Compound  System  Method  Remark  Result
single Ag atom on freestanding 1T-ZrS2 monolayer with one S vacancy in the top S layer  where it lands from above, in a periodic sheet of 47 atoms  r2SCAN+rVV10  the spin state depends on the k-mesh  highest filled level relative to the vacuum (on the atom's side) -5.16 eV; lowest empty level relative to the vacuum (on the atom's side) -5.06 eV
one Zr atom on free-standing monolayer h-BN with a single N vacancy  where it lands from above, in a periodic sheet of 71 atoms  r2SCAN+rVV10  -  highest filled level relative to the vacuum (on the atom's side) -3.67 eV; lowest empty level relative to the vacuum (on the atom's side) -2.70 eV
one Pb atom on a substrate-free 1H-WS2 single layer with an isolated S vacancy in the upper atomic plane of S  where it lands from above, in a periodic sheet of 80 atoms  r2SCAN+rVV10  -  highest filled level relative to the vacuum (on the atom's side) -5.21 eV; lowest empty level relative to the vacuum (on the atom's side) -4.61 eV
single Ga adatom on free-standing monolayer h-BN with a six-atom ring vacancy  where it lands, in a periodic sheet of 66 atoms  r2SCAN+rVV10  -  highest filled level relative to the vacuum (on the atom's side) -5.12 eV; lowest empty level relative to the vacuum (on the atom's side) -4.10 eV
Nb adatom on free-standing 1L 1H-WS2 with a V_W + 3V_S defect complex of adjacent sites, cut from the upper face  where it lands from above, in a periodic sheet of 77 atoms  HSE06+rVV10 on r2SCAN+rVV10 geometries  -  highest filled level relative to the vacuum (on the atom's side) -5.73 eV; lowest empty level relative to the vacuum (on the atom's side) -5.06 eV
free-standing monolayer 1H-MoS2 with three empty S columns about one ring  in a periodic sheet of 75 atoms  HSE06+rVV10 on r2SCAN+rVV10 geometries  -  highest filled level relative to the vacuum -6.04 eV; lowest empty level relative to the vacuum -5.14 eV
isolated Sn atom on substrate-free 1H-MoS2 single layer with two side-by-side through-thickness S divacancies  where it lands, in a periodic sheet of 77 atoms  HSE06+rVV10 on r2SCAN+rVV10 geometries  -  highest filled level relative to the vacuum (on the atom's side) -6.11 eV; lowest empty level relative to the vacuum (on the atom's side) -5.04 eV
one W atom on a substrate-free 1H-MoS2 single layer with an isolated S vacancy in the upper atomic plane of S  where it lands from above, in a periodic sheet of 80 atoms  r2SCAN+rVV10  -  highest filled level relative to the vacuum (on the atom's side) -5.13 eV; lowest empty level relative to the vacuum (on the atom's side) -4.43 eV
one bismuth atom on an unsupported 1T-PtS2 monolayer with two sulfur vacancies, one on each side, at the closest possible distance  where it lands, in a periodic sheet of 46 atoms  r2SCAN+rVV10  -  highest filled level relative to the vacuum (on the atom's side) -5.89 eV; lowest empty level relative to the vacuum (on the atom's side) -5.49 eV
one Pt atom on free-standing monolayer h-BN with a 21.8° tilt boundary of pentagons and heptagons, with N-N bonds  where it lands from above, in a periodic sheet of 96 atoms  HSE06+rVV10 on r2SCAN+rVV10 geometries  the cell has a second, opposite boundary  highest filled level relative to the vacuum (on the atom's side) -5.79 eV; lowest empty level relative to the vacuum (on the atom's side) -2.64 eV
Rh single atom on pristine 1T-phase PtS2 monolayer, free-standing  where it lands, in a periodic sheet of 48 atoms  HSE06+rVV10 on r2SCAN+rVV10 geometries  -  highest filled level relative to the vacuum (on the atom's side) -5.33 eV; lowest empty level relative to the vacuum (on the atom's side) -4.46 eV
one Sn atom on free-standing monolayer h-BN with a six-atom hole (one ring)  where it lands, in a periodic sheet of 66 atoms  HSE06+rVV10 on r2SCAN+rVV10 geometries  -  highest filled level relative to the vacuum (on the atom's side) -5.72 eV; lowest empty level relative to the vacuum (on the atom's side) -3.41 eV